{"formula": "Ag10Si4O13", "sg": "P-1", "case": "B substitutional on Si, Wyckoff site 2i, x = 0.22, y = 0.58, z = 0.75", "xc": "r2SCAN with HSE06 band edges", "remark": "further charges may be stable", "transition level above valence band (0/-1) [eV]": 0.77, "transition level below conduction band (0/-1) [eV]": 0.86}
{"formula": "InSbSe", "sg": "Pm", "case": "F substitutional on Se, 1b site (0.08, 0.5, 0.81)", "xc": "r2SCAN+rVV10 with HSE06 band edges", "transition level above valence band (+1/-1) [eV]": 0.86, "transition level below conduction band (+1/-1) [eV]": 0.50}
{"formula": "Bi2P4O13", "sg": "C2/c", "case": "(110) surface, ending in 2 O over Bi2O4", "xc": "r²SCAN", "surface energy [J/m²]": 0.33}
{"formula": "chalcopyrite copper indium sulfide", "sg": "I-42d", "case": "F substitutional on S", "xc": "r2SCAN with HSE06 band edges", "remark": "further charges may be stable", "transition level above valence band (+1/-1) [eV]": 1.10, "transition level below conduction band (+1/-1) [eV]": 0.09}
{"formula": "SrZnSn(PO4)2", "sg": "P-1", "case": "F substitutional on O, Wyckoff site 2i, x = 0.17, y = 0.49, z = 0.39", "xc": "r2SCAN with HSE06 band edges", "emission width at 300 K (hole capture at charge 0) [eV]": 0.70}
{"formula": "Sr2GaSiP", "sg": "P21/m", "case": "N substitutional on Si, at the defect's most favorable μ limit", "xc": "r2SCAN+rVV10 with HSE06 band edges", "formation energy with Fermi level at valence band top (charge +1) [eV]": 3.01, "formation energy with Fermi level at valence band top (charge 0) [eV]": 3.30, "formation energy with Fermi level at valence band top (charge -1) [eV]": 3.60}
{"formula": "lead diselenide(110) surface", "sg": "Pa-3", "case": "top layer PbSe2 (out of Pb2Se2), then Se, from the bulk band edges", "xc": "r2SCAN+rVV10", "electron affinity [eV]": 3.66}
{"formula": "BiRhS", "sg": "P213", "case": "P substitutional on S", "xc": "r2SCAN with HSE06 band edges", "transition level above valence band (0/-1) [eV]": 0.01, "transition level below conduction band (0/-1) [eV]": 0.93}